{"compound": "AlN(10-10) with one NH2 adsorbed at each top-layer Al site and one H at each top-layer N site", "system": "Mg atom (in C5H5Mg; bonded to 3 C, and to 2 N of the surface) of the adsorbed product of the step N-H* + MgCp2 → N-Mg(C5H5)* + CpH, coverage 1.08 per nm²", "method": "HSE06 ΔSCF on r2SCAN+rVV10 geometries", "remark": "its lab check passed, but had no case like this; its calibration, in a metal, may not carry over; the product may have lower forms", "binding energy E_b of the magnesium 2p3/2 level with respect to the vacuum level of the surface without adsorbates (calibrated to one measured line) [eV]": 55.00}
{"compound": "clean MgO(100) slab", "system": "surface Mg atom (bonded to 5 O, and to N of the adsorbate; 0.1 Å above the adsorbate-free surface's top heavy atom; Mg-O 2.03 to 2.31 Å, Mg-adsorbate N 2.45 Å) beside intact adsorbed W(NtBu)2(NMe2)2, coverage 0.57 per nm²", "method": "HSE06 ΔSCF on r2SCAN+rVV10 geometries", "remark": "its lab check passed, but had no case like this; its calibration, in a metal, may not carry over", "binding energy E_b of the magnesium 2p3/2 level with respect to the vacuum level of the surface without adsorbates (calibrated to one measured line) [eV]": 53.83}